Q: What does r2SCAN+rVV10 give for the reaction O-[C4H12NSi]* + MoCl5 → O-MoCl4* + [C4H12NSi]Cl at a full inhibitor layer of bis(dimethylamino)dimethylsilane (bound by SiMe2(NMe2)2 + H* → SiC4H12N* + C2H7N; 3.1 per nm²), less one molecule per cell, on amorphous Ta2O5 with 4.7 OH per nm² (1.27 nm² cell) (remark: not checked against measurements; an unconfirmed saddle; one patch of a glass that a learned potential made; other bonds change too; the slab has a lower form)?
A: The E_TS − E(separated reactants) is 0.70 eV.

Q: What does ωB97M-V/SMD//B3LYP-D4 give for the intermediate in the aqueous oxidation of the Si-H bond of Si(GeH3)(SiH3)2-H (a cluster model of SiGe) by HO2⁻ (3 further explicit waters, etchant at 1 mol/L, multistep oxidation; at this point: adduct)?
A: The Wiberg bond index (WBI) for the Si-H bond to the departing group is 0.89, the IAO atomic charge at the Si centre is 0.45 e, the IAO charge on the leaving H is -0.16 e and the Wiberg bond index of the newly formed Si–O bond is 0.43.

Q: What does HSE give for the (C(Si)–v(Si)) defect complex in 4H-carborundum (4H, charge state -2, S = 1, Si(h) and Si(k) sites, approx. C1 symmetry)?
A: The N↑ − N↓ summed over all C atoms is 1.94 electrons and the N↑ − N↓ summed over all Si atoms is 0.06 electrons.

Q: What does GGA-PBEsol give for pseudomorphic V on bare cubic TaN(100) (remark: the same calculation in r2SCAN+rVV10 missed its lab check on wetting; the program warned about an electronic state; depends on the slab's thickness, as the crystal is unstable; a soft, vacancy-free slab, unlike the real crystal; the slab's layers can slide, which moves energies by 0.2 eV)?
A: The mean adatom binding energy in the first ML, gas-phase atom reference (positive = bound) is 5.32 eV.